Calculated properties

clean Ru(0001), reaction Ir(acac)3 → Ir(acac)2* + acac* (Ir(acac)3 = tris(acetylacetonato)iridium), supercell area of 1.57 nm² by RPBE//r2SCAN+rVV10 (remark: not checked against measurements) → reaction energy before product desorption, relative to the separated reactants, with the surface annealed 0.83 eV
a-HfO2/O-Co(C5H5)* with 6.7 OH nm⁻², formed via O-H* + CoCp2 → O-Co(C5H5)* + CpH, reaction Co(C5H5)* + H2 → CoH(C5H5)* + H* (with that H on an atom that held the fragment), 1.19 nm² slab cell, gas phase at 10 Pa by transition-state theory on ωB97M-V//r2SCAN+rVV10 (remark: not checked against measurements; one patch of a glass that a learned potential made; the precursor's own reaction is doubtful; the product can fall back, so it assumes a further step that takes 1 s; the reference surface relaxed to a lower form; with estimated vibrations) → log10 of the site-normalised net rate (s⁻¹) at 150 °C, parallel reactions not considered -16.5, log10 of the site-normalised net rate (s⁻¹) at 250 °C, parallel reactions not considered -15.5, log10 of the site-normalised net rate (s⁻¹) at 350 °C, parallel reactions not considered -14.9, log10 of the site-normalised net rate (s⁻¹) at 450 °C, parallel reactions not considered -14.5
clean W(110), full inhibitor layer of (tert-butyl)(dimethylamino)dimethylsilane (bound by SiMe2(tBu)(NMe2) → SiC8H20N* + ½ H2), surface cell area 1.48 nm², 2.0 molecules nm⁻² by r2SCAN+rVV10 (remark: this method missed its lab check on layers' densities and losses; its electronic state is in doubt) → reaction energy per molecule, averaged over the layer -1.40 eV
amorphous WO3 surface bearing 4.1 OH groups per square nanometer, a model of the native oxide on W metal, H2O adsorbed on a full inhibitor layer of 3-hexyne (bound by hexyne + H* → C6H11*; 2.7 per nm²), supercell area of 1.46 nm² by r2SCAN+rVV10 (remark: one patch of a glass that a learned potential made) → nearest-neighbor distance from the molecule's H to surface O 1.85 angstrom, q_Bader of the adsorbed molecule -0.02 e
clean Cu(111), tricarbonyl(1,3-cyclohexadiene)ruthenium adsorbed on a full inhibitor layer of acetic acid (bound by AcOH → C2H3O2* + ½ H2; 6.7 per nm²), supercell area of 1.48 nm² by optB88-vdW//r2SCAN+rVV10 (remark: not checked against measurements) → molecular ΔE_ads (negative for binding) -0.51 eV
a-SiO2 with an OH site density of 4.1 sites/nm², reaction O-H* + Mo(MeCp)(CO)2(NO) → O-Mo(CO)2(NO)* + MeCpH (Mo(MeCp)(CO)2(NO) = dicarbonyl(methylcyclopentadienyl)(nitrosyl)molybdenum) at a full inhibitor layer of acetic acid (bound by AcOH + OH* → C2H3O2* + H2O; 3.4 per nm²), supercell area of 1.45 nm² by rev-vdW-DF2//r2SCAN+rVV10 (remark: not checked against measurements; one patch of a glass that a learned potential made; the slab has a lower form) → ΔE_TS (vs. separated reactants) 1.92 eV, activation energy from the adsorbed state 2.55 eV, shift of the transition-state energy by the inhibitor, inhibited less uninhibited surface, each at its best site 1.14 eV, reaction energy before product desorption, relative to the separated reactants 0.48 eV
amorphous TiO2 with 4.1 OH per nm², TiCl4 adsorbed on a full inhibitor layer of (dimethylamino)trimethylsilane (bound by SiMe3(NMe2) + H* → SiC3H9* + C2H7N; 3.4 per nm²), 1.46 nm² cell, gas at 10 Pa by transition-state theory on rev-vdW-DF2//r2SCAN+rVV10 (remark: not checked against measurements; one patch of a glass that a learned potential made; with estimated vibrations) → log10 of the equilibrium site occupancy (fraction of sites) by the intact molecule at 250 °C, neglecting reactions -7.9
wurtzite CoO(0001) with 5.7 bridging OH per nm² (a model of cobalt's native oxide), carrying the product of MoO2Cl2 → MoO2Cl* + Cl*, reaction MoO2Cl* + H2 → MoHO2* + HCl, 1.40 nm² slab cell, gas phase at 10 Pa by transition-state theory on r2SCAN+rVV10 (remark: not checked against measurements) → Arrhenius parameter E_a for the rate constant from the adsorbed state at 250 °C 1.29 eV, lg(A/s⁻¹) for the forward reaction of the adsorbed reactant, T = 250 °C 10.2, log10(k/s⁻¹) from the adsorbed state at 250 °C -2.2, log10 of the reverse rate constant in s⁻¹ at 250 °C 11.3, log10 of the probability of reaction per gas-surface collision at 250 °C -14.5